Simulation summary

## InLiTl2Cl6 (space group P-3m1), +2% uniaxial strain along [0001]
DFT-PBE results
ΔE vs. the undeformed cell: 0.654 meV atom⁻¹
longitudinal stress in uniaxial tension (+) or compression (−): 0.479 GPa

## ZrHfPbBaO6 (space group Pmmm), +1% uniaxial strain along [010]
DFT (r2SCAN) results
ΔE vs. the undeformed cell: 1.044 meV atom⁻¹
longitudinal stress in uniaxial tension (+) or compression (−): 2.305 GPa

## BeZrSi (space group P6_3/mmc), -1.5% biaxial strain in the (10-10) plane
WC results
ΔE vs. the undeformed cell: 6.714 meV atom⁻¹
mean biaxial stress (tension positive): -4.977 GPa

## MgZnO2 (space group P-6m2), -1.5% biaxial strain in the (10-10) plane
PET-OMAD-S (machine-learned potential) results
ΔE vs. the undeformed cell: 2.635 meV atom⁻¹
mean biaxial stress (tension positive): -2.531 GPa

## VReS4, sheet, +1.5% uniaxial strain along a shortest lattice vector
DFT (r2SCAN) results
ΔE vs. the undeformed cell: 2.499 meV atom⁻¹
uniaxial stress (tension positive): 1.892 N/m

## ordered Zr0.5Ti0.5O2 (space group I-4m2), -1% biaxial strain in the (001) plane
rigid-ion Morse (force field) results
ΔE vs. the undeformed cell: 3.332 meV atom⁻¹
mean biaxial stress (tension positive): -4.161 GPa

## Ti3WSi8 (space group Amm2), +1% uniaxial strain along [100]
PET-OMAD-S (machine-learned potential) results
ΔE vs. the undeformed cell: 0.740 meV atom⁻¹
longitudinal stress in uniaxial tension (+) or compression (−): 1.692 GPa

## AlFeLa2O6 (space group I4/m), +3% biaxial strain in the (110) plane, other dimensions held
MACE-MPA-0 (machine-learned potential) results
ΔE vs. the undeformed cell: 24.95 meV atom⁻¹
mean biaxial stress (tension positive): 10.77 GPa

## Pb2ZrHfO6 (space group R3m), -0.8% uniaxial strain along [0001]
DFT-PBE results
ΔE vs. the undeformed cell: 0.527 meV atom⁻¹
longitudinal stress in uniaxial tension (+) or compression (−): -1.193 GPa

## Cd2SeTe (space group P3m1), +2.25% biaxial strain in the (0001) plane, other dimensions held
DFT-PBE results
ΔE vs. the undeformed cell: 8.376 meV atom⁻¹
mean biaxial stress (tension positive): 1.850 GPa

## PbSi4C5 (space group R3m), -1% uniaxial strain along [0001]
DFT-PBE results
ΔE vs. the undeformed cell: 1.627 meV atom⁻¹
longitudinal stress in uniaxial tension (+) or compression (−): -4.314 GPa

## SrCaCd4Sb4 (space group P-3m1), +1% biaxial strain in the (0001) plane
r²SCAN+D3(BJ) results
remark: doubtful: it includes the strain energy of another functional's geometry
ΔE vs. the undeformed cell: 0.604 meV atom⁻¹